DFT results

Ga8HfNa in C2/m, (010) face, t_film = 6.7 Å by DFT (PBE) (remark: doubtful: it includes the strain energy of another functional's geometry) -> surface energy γ 0.51 J/m²
Cu2PdPt in C2/m, (010) face, t_film = 4.1 Å by DFT (PBE) -> surface energy γ 1.73 J/m²
IrSi in P213, (001) surface, 9.5 Å film by SevenNet-l3i5 (machine-learned potential) -> surface energy γ 0.91 J/m²
diyttrium carbide electride, (11-20) face, t_film = 5.3 Å by r²SCAN+rVV10 (remark: doubtful: it includes the strain energy of another functional's geometry) -> surface energy γ 1.63 J/m²
NiFeAs4 in R-3m, (11-20) face, t_film = 6.1 Å by RPBE (remark: doubtful: it includes the strain energy of another functional's geometry) -> surface energy γ 0.33 J/m²
titanium monosilicide in Fm-3m, (110) face, t_film = 5.3 Å by DFT (PBE) (remark: doubtful: it includes the strain energy of another functional's geometry) -> surface energy γ 2.01 J/m²
Ru3Ga in P63/mmc, (0001) surface, 10.8 Å film by LDA (VWN) (remark: doubtful: it includes the strain energy of another functional's geometry) -> surface energy γ 2.10 J/m²
ordered Hf0.5Ti0.5Ge in Amm2, (010) face, t_film = 3.8 Å by vdW-DF2 (remark: doubtful: it includes the strain energy of another functional's geometry) -> surface energy γ 1.12 J/m²
Cu5Au2 in C2/m, (100) face, t_film = 13.1 Å by DFT (PBEsol) -> surface energy γ 1.46 J/m²
4H-silver, (0001) face, t_film = 7.3 Å by DFT (PBE) -> surface energy γ 0.72 J/m²; vs observed: Ag (Fm-3m): mean surface energy = 1.14 J/m² (crystal-vapour)
wurtzite gallium arsenide, (11-20) face, t_film = 10.0 Å by bond-order (force field) -> surface energy γ 1.08 J/m²; vs observed: GaAs (F-43m): surface energy = 0.76 J/m² (single crystal, (110) face, double cantilever beam)
ordered Ge0.5Si0.5O2 in Cmmm, (010) face, t_film = 9.3 Å by DFT (PBE) -> surface energy γ 1.01 J/m²
rock-salt InP in Fm-3m, (110) surface, 7.8 Å film by DFT (PBE) -> surface energy γ 0.53 J/m²; vs observed: InP (F-43m): surface energy = 0.86 J/m² (single crystal, (110) face, indentation bend fracture)
LiSbS2 in C2/c, (001) surface, 10.9 Å film by DFT (PBEsol) (remark: doubtful) -> surface energy γ 0.32 J/m²
β-ZnPd in P4/mmm, (101) face, t_film = 17.7 Å by DFT-LDA (remark: doubtful: it includes the strain energy of another functional's geometry) -> surface energy γ 1.60 J/m²
ordered Cd0.5Zn0.5S0.75Te0.25 in P3m1, (11-20) face, t_film = 4.0 Å by PET-OMAD-S+D3(BJ) (machine-learned potential) -> surface energy γ 0.44 J/m²
ordered Sn0.5Si0.5C in R3m, (11-20) face, t_film = 10.0 Å by DFT (PBE) -> surface energy γ 1.79 J/m²
ordered K0.8Na0.2Cl in R-3m, (11-20) face, t_film = 4.4 Å by WC -> surface energy γ 0.28 J/m²
theta-CuAl2 in I4/mcm, (101) face, t_film = 3.8 Å by PET-MAD-S 1.6 (machine-learned potential) -> surface energy γ 1.25 J/m²
AlGaNiPd in P4mm, (110) face, t_film = 6.2 Å by DFT (PBEsol) -> surface energy γ 1.38 J/m²
PtAg in P-6m2, (11-20) surface, 5.6 Å film by PET-OMat-S (machine-learned potential) -> surface energy γ 1.44 J/m²
niccolite (nickel arsenide), (10-10) face, t_film = 12.7 Å by DFT (PBE) -> surface energy γ 0.78 J/m²
HfNbO4 in I41/a, (001) surface, 10.4 Å film by CHGNet 0.3.0 (machine-learned potential) -> surface energy γ 0.49 J/m²
NbTa2Ti3C6 in C2/m, (100) face, t_film = 9.3 Å by PET-OMat-S (machine-learned potential) -> surface energy γ 3.30 J/m²